When the reaction Be (adatom) + Ga (top layer) → Be (top layer) + Ga (adatom) (an adatom's exchange into the top layer) on clean (110) surface of GaAs (1.35 nm² slab cell) is calculated with transition-state theory on rev-vdW-DF2//r2SCAN+rVV10 (remark: not checked against measurements), the log10 of the rate constant of crossing the barrier in s⁻¹ (400 °C) is 11.1, the log10 of the rate constant of crossing the barrier in s⁻¹ (550 °C) is 11.4 and the log10 of the rate constant of crossing the barrier in s⁻¹ (700 °C) is 11.6.
We ran r2SCAN on HSE06 geometries on interstitial Tc in diamond cubic Si in Fd-3m (charge -1, spin 1, about Td symmetry, nucleus: Si with 4 Si at 2.31 to 2.36 Å, 4.77 Å from the atom with the most spin, mean of 4 alike) (remark: sensitive to the k-mesh) and found that its net spin on the atom (in its Voronoi cell) is 0.008 electrons.
We ran PBEsol ΔSCF on r2SCAN geometries on an added O atom (bonded to 1 Ti at 1.70 Å and 1 Si at 1.81 Å with an angle of 160°; 2.0 Å into the amorphous SiO2 from the electrode's outer plane) at interstitial O (2.0 Å into the amorphous SiO2 from the electrode's outer plane) in a stack of pair of (001) TiN electrodes separated by amorphous HfO₂ and amorphous SiO₂ (stack enriched in O by 1.7 atoms/nm²) (remark: atoms' shifts narrowly missed their lab check; one small model of the interface; the shift's zero is unsure by a few tenths of an eV; includes this model's interface dipole) and found that its core-level O 1s binding-energy shift (relative to the mean line 3 to 5.5 Å from the metal in the amorphous HfO2 without the defect) is -1.59 eV, its initial-state part of the O 1s shift (relative to the mean line 3 to 5.5 Å from the metal in the amorphous HfO2 without the defect) is -1.09 eV and its final-state (screening) part of the O 1s shift (relative to the mean line 3 to 5.5 Å from the metal in the amorphous HfO2 without the defect) is -0.50 eV.
When tricarbonyl(2,3-dimethylbutadiene)ruthenium adsorbed on amorphous Ta₂O₅ with 4.7 OH per 100 Å² of surface (lateral cell area: 1.27 nm²) is calculated with transition-state theory on r2SCAN+rVV10 (remark: not checked against measurements; one patch of a glass that a learned potential made; the slab has a lower form), the Arrhenius activation energy of molecular desorption (250 °C) is 1.06 eV, the log10 of the prefactor of molecular desorption in s⁻¹ (250 °C) is 18.3, the log10 of the rate constant of molecular desorption in s⁻¹ (150 °C) is 5.6, the log10 of the rate constant of molecular desorption in s⁻¹ (250 °C) is 8.1, the log10 of the rate constant of molecular desorption in s⁻¹ (350 °C) is 9.7 and the log10 of the rate constant of molecular desorption in s⁻¹ (450 °C) is 10.8.
When Mg on Zn's site next to a vacancy of Zn in InGaZnO4 in P2/m (Ga and Zn ordered in rows, charge -1, spin 1/2, about C1 symmetry, nucleus: O with 3 In at 2.09 to 2.10 Å, 3.08 Å from the atom with the most spin) is calculated with DD-PBE0 on HSE06 geometries (remark: this charge is never the stable one), the isotropic ¹⁷O hyperfine coupling a is -8.38 MHz, the axial ¹⁷O hyperfine coupling b (A∥ = a + 2b) is -5.63 MHz, the quadrupole coupling eQVzz/h of ¹⁷O is 3.57 MHz and the net spin on the atom (in its Voronoi cell) is 0.031 electrons.
When the reaction Rh(acac)3(g) + 3 AlH3(N(CH3)3)(g) → Rh(s) + 3 AlH2(acac)(g) + 3 N(CH3)3(g) + 3/2 H2(g) (acac: acetylacetonate) is calculated with RPBE//rev-vdW-DF2 (remark: this method missed its lab check, putting depositions too far uphill), the electronic reaction energy is -4.72 eV, the reaction free energy with each gas at 1 bar (200 °C) is -7.52 eV, the reaction free energy with each gas at 1 bar (300 °C) is -8.04 eV and the reaction free energy with each gas at 1 bar (400 °C) is -8.57 eV.
When the gas-phase dissociation In(O2CH)⁺ → In + O2CH⁺ (rearranged) is calculated with ωB97M-V//ωB97X-D3(BJ) (remark: not checked against measurements), the dissociation energy at 0 K is 2.86 eV.
When a Zn atom (bonded to 5 O; 3.74 Å from the defect) at an O vacancy (charge 0; the missing O was bonded to 3 In and 1 Zn; nearest metals Zn at 1.8 Å, In at 2.0 Å, In at 2.5 Å, In at 2.7 Å and Zn at 2.8 Å) in amorphous indium zinc oxide with an atomic In:Zn ratio of 1:1 is calculated with r²SCAN (remark: not checked against measurements; a learned potential made the glass; with the core hole its sign may differ), the initial-state Zn 1s binding-energy shift (relative to its element's mean in the defect-free film) is 0.20 eV and the initial-state Zn 1s binding-energy shift (relative to the same atom without the defect) is 0.17 eV.
When a single adatom of Ru on Cu(111) with one quarter of its top-layer sites taken by Al is calculated with RPBE (remark: the same calculation in r2SCAN+rVV10 missed its lab check on metal adatoms; functionals disagree on its spin; the added element's arrangement is assumed), the adsorption energy from the free atom (negative if bound) is -3.267 eV.
When an O atom (bonded to 1 In and 3 Zn; 3.98 Å from the defect) at interstitial H (charge +1; as a hydroxyl; nearest metals Zn at 2.5 Å, Zn at 2.6 Å, In at 2.8 Å, Zn at 2.9 Å and Zn at 3.0 Å) in amorphous In-Ga-Zn-O (In:Ga:Zn = 2:1:2) is calculated with LAK on r2SCAN geometries (remark: such values missed their lab check; a learned potential made the glass), the quadrupole coupling C_Q of ¹⁷O is -2.73 MHz.
We ran HSE06 on r2SCAN geometries on an O atom (bonded to 3 Ga; 3.62 Å from the defect) (the higher in coupling of 2 such) at interstitial H (charge -1; as a hydroxyl; nearest metals Ga at 2.4 Å, Ga at 2.7 Å, Ga at 2.8 Å, Ga at 2.9 Å and Ga at 3.1 Å) in am-Ga₂O₃ (remark: such values missed their lab check; a learned potential made the glass; metals trap two of the electrons, and in HSE06 such forms are almost never as stable as charge +1) and found that its quadrupole coupling C_Q of ¹⁷O is 6.29 MHz.
We ran CCSD(T)//ωB97X-D3(BJ) on the gas-phase ligand-exchange reaction GaF₃ + SiH₂Cl₂ → GaHF₂ + SiHCl₂F (remark: not checked against measurements) and found that its reaction enthalpy at 298 K is -90.4 kJ/mol.
We ran HSE06 at r2SCAN's lattice on a carbon dopant on an aluminum site complexed with a fluorine dopant on an oxygen site in α-aluminum(III) oxide in R3̄c, #167 (charge +2, C1 symmetry, local vibrational mode: the 2nd highest of 3) (remark: its lab check passed, but had no case like this) and found that its harmonic wavenumber is 1430 cm-1.
We ran r2SCAN+rVV10 on HNMe2 adsorbed on Si0.5Ge0.5(100), with OH on each dimer's Si and H on its Ge, on alternate sides of the row (coverage 0.82 per nm², intact) (remark: not checked against measurements; one random arrangement of the alloy) and found that its adsorption energy (negative if bound) is -0.82 eV.
We ran harmonic transition-state theory on r2SCAN+rVV10//rev-vdW-DF2 on the reaction Mo((CH3)3CN)2(N(CH3)2)(NH3)* → Mo((CH3)3CN)2(N(CH3)2)(NH2)* + H* on Mo/N-terminated β-Mo2N(001) (remark: the same calculation in rev-vdW-DF2 missed its lab check on barriers; the program warned about an electronic state; only an estimate, as no saddle converged) and found that its log10 of the forward rate constant in s⁻¹ (200 °C) is 8.0, its log10 of the forward rate constant in s⁻¹ (300 °C) is 8.8, its log10 of the forward rate constant in s⁻¹ (400 °C) is 9.3 and its log10 of the backward rate constant in s⁻¹ (300 °C, per site at unit coverages) is -5.4.
When a Zn atom (bonded to 4 O at 1.89 to 2.12 Å) in amorphous gallium zinc oxide with an atomic Ga:Zn ratio of 1:1 (non-defective cell, melt-quench realization 2) is calculated with r2SCAN with semicore states (remark: such values missed their lab check; a learned potential made the glass), the quadrupole coupling C_Q of ⁶⁷Zn is -18.3 MHz.
When titanium-doped R3m InGaZnO₄ with a dopant concentration of 3.1×10²¹ cm⁻³ (25% of the gallium sites) (ordered uncharged dopants in a crystal with separate gallium and zinc layers, r2SCAN-optimized lattice of the undoped material, spin-orbit effects ignored) is calculated with TASK on r2SCAN geometries (remark: not checked against measurements; dopant states pin the Fermi level, so the carrier count is an estimate), the Fermi level above the conduction band edge (undoped host with as many electrons in rigid bands) is 1.167 eV and the density of states at the Fermi level (undoped host with as many electrons in rigid bands) is 2e+21 per eV per cm³.
When HfCl4 adsorbed on a full inhibitor layer of (dimethylamino)dimethyl(octyl)silane (bound by SiMe2(nOct)(NMe2) → SiC11H26N* + CH3*; 1.3 per nm²) on bare W(110) (1.48 nm² cell) is calculated with r2SCAN+rVV10 (remark: it binds more strongly between the inhibitors), the shortest distance from the molecule's Hf to an inhibitor's H is 2.55 Å, the height of the precursor's Hf above the undisturbed layer's top heavy atom is -0.5 Å and the net Bader charge of the adsorbed molecule is -0.03 e.
When Si₂Cl₆ on clean InP(110) (coverage 0.68 per nm², reacted: split into Si2Cl5 (on P) and Cl (on In), 1 Si-Cl bond opened) is calculated with r2SCAN+rVV10 (remark: this method missed its lab check; other products may be lower), the reactive adsorption energy from the gas (negative if exothermic) is -1.70 eV.
We ran RPBE ΔSCF on r2SCAN+rVV10 geometries on a C atom (in C5H5Ru; bonded to H, 2 C and Ru; one of 5 alike) of the adsorbed product of the step RuCp2 → Ru(C5H5)* + C5H5* on Ru(0001)-(2×2) with 0.25 ML of O in hcp sites (adsorption density 0.99 nm⁻²) (remark: not checked against measurements; the product may have lower forms) and found that its core-level C 1s binding-energy shift (relative to C bonded to H, 2 C and Ru in gaseous RuCp2, after adding the adsorbate-free surface's work function) is -0.47 eV.
We ran PBE0-D3(BJ)//ωB97X-D3(BJ) on the gas-phase dissociative electron attachment e⁻ + BH3(PMe3) → BH2(PMe3)⁻ + H (remark: not checked against measurements) and found that its thermochemical threshold energy at 0 K is 3.91 eV.
We ran RPBE at r2SCAN's lattice on a carbon dopant on a silicon site complexed with a tin dopant on a silicon site in α-quartz silicon(IV) oxide (charge +1, C1 symmetry, local vibrational mode: the highest of 2) (remark: its lab check passed, but had no case like this) and found that its harmonic wavenumber is 1482 cm-1.
We ran harmonic transition-state theory on r2SCAN+rVV10//rev-vdW-DF2 on RuH₂(PF₃)₃* → RuH₂(PF₃)₂* + PF₃* on Ru/Si-terminated RuSi(110) with the CsCl structure (remark: the same calculation in rev-vdW-DF2 missed its lab check on barriers) and found that its log10 of the forward rate constant in s⁻¹ (200 °C) is 5.0, its log10 of the forward rate constant in s⁻¹ (300 °C) is 6.2, its log10 of the forward rate constant in s⁻¹ (400 °C) is 7.1 and its log10 of the backward rate constant in s⁻¹ (300 °C, per site at unit coverages) is 0.2.
When SiHCl₃ adsorbed on the O-precovered (7.7 nm⁻²), Co/Si-terminated CoSi(100) surface (simulation cell of 1.17 nm² in the surface plane) is calculated with rev-vdW-DF2 (remark: the surface itself rearranges; the layer rearranges into a lower form than its reference; an adsorbed state may be short-lived; it may split as it lands; the layer has a lower arrangement that the search missed), the shortest bond from adsorbate Cl to surface Co is 2.35 Å, the longest Cl-Si bond length within the adsorbate is 2.11 Å and the Si-H bond length within the adsorbate is 1.48 Å.